Computed values

With HISS, we obtain for a (010)-oriented surface of Ir-Co-Al compound IrCo5Al6 [Cmmm, #65] (12.1 Å thin film) (remark: doubtful: it includes the strain energy of another functional's geometry) a surface energy of 2.64 J/m².
Calculations on a (010)-oriented surface of K2Ni3Se4 (potassium nickel selenide) [Fddd, #70] (5.2 Å thin film) with r2SCAN+rVV10 (remark: doubtful: it includes the strain energy of another functional's geometry) yield a surface energy of 0.89 J/m².